At the r²SCAN with semicore states level, an O atom (bonded to 2 Ga and 1 Zn at 1.84 to 1.95 Å) in reduced-density amorphous InGaZnO4 (ρ = 4.75 g cm⁻³) (pristine, quenched model 5) (remark: such values missed their lab check; a learned potential made the glass) shows a quadrupole coupling C_Q of ¹⁷O of 5.07 MHz. According to HSE06 on r²SCAN geometries, an O atom (of a hydroxyl; neighbours Ga at 1.89 Å (which has 4 O), Ga at 1.99 Å (5 O); H at 0.985 Å; 0.98 Å from the defect) at interstitial H (charge +1; as a hydroxyl; nearest metals Ga at 2.4 Å, Ga at 2.5 Å, Ga at 2.8 Å, Ga at 3.3 Å and Ga at 3.3 Å) in amorphous form of Ga2O3 (remark: such values missed their lab check; a learned potential made the glass; includes a lasting rearrangement of the glass; the sign means little, as η is near 1) has a quadrupole coupling C_Q of ¹⁷O of 6.02 MHz and a field-gradient asymmetry η of 0.90.